Calculated properties

CaRuCoO$_{6}$ in P$\bar{3}$1m, trigonal | HSE06 | calculated band gap 0.00 eV